RhPdGa (I4mm), Cd$_{\mathrm{Pd}}$, 1 in every 9 substituted / HSE06 / density of states within about 0.4 eV of the Fermi energy: 0.394 states/eV per atom
BaAu2SnS4 (I222), Cl substituting for S, 1 in 16 / r2SCAN / lattice parameter a: 6.654 Å / b-axis length: 7.923 Å / lattice constant c: 8.237 Å / mean dopant-site bond length (CN = 2): 2.698 Å / volume change per atom: 1.277 %
Zr$_4$CoPt (P4/mcc) / PET-OMat-S (machine-learned potential) / bulk elastic modulus: 119 GPa
PtPd$_8$Sn$_2$, slab model of the (001) surface, ≈12-Å-thick layer with the outermost Pd substituted by Cu, indices in the ordered crystal's lattice basis / r2SCAN / work function: 4.37 eV
Na$_3$Cu$_3$P$_2$Se$_4$S$_4$ (P1) / PBEsol+D3 / average electron effective mass: 0.27 m0
HfRuCoAl (F$\bar{4}$3m), Zn$_{\mathrm{Al}}$, 1 in every 8 substituted / MS-PBEl (remark: doubtful: it includes the strain energy of another functional's geometry) / substitutional energy: 1.57 eV
Ti5IrGa2 (I4/mmm), (100) surface, 9.0 Å film / r2SCAN / mean nearest-neighbour (NN) spacing: 2.634 Å / distance between the top and bottom atomic planes of the slab: 7.534 Å / separation of the closest pair of atoms: 2.475 Å
L12 TiAl$_3$, (111)-oriented surface, thickness t = 9.1 Å / r²SCAN+rVV10 (remark: doubtful: it includes the strain energy of another functional's geometry) / γ$_{surf}$: 1.28 J m⁻²
Pb$_3$S$_2$Se (Immm), (010)-oriented surface, thickness t = 12.0 Å / HSE06 / calculated minimum direct band gap: 1.828 eV
Ru$_3$Pd$_2$Ni$_3$Ge$_8$ (Pm), neutral Ge$_{\mathrm{Ni}}$ (site 2 of 3), 32-site supercell / r2SCAN / density of states within about 0.4 eV of the Fermi energy: 0.356 states/eV per atom
Pt2GeSn (Pmmn), (100) surface, 7.9 Å film / r2SCAN (remark: doubtful) / density of states within about 0.2 eV of the Fermi energy: 0.457 states/eV per atom
AlB2-type ScB$_2$ (P6/mmm), Se$_{\mathrm{B}}$, 1 in every 16 substituted / HSE12s / density of states within about 0.4 eV of the Fermi energy: 0.208 states/eV per atom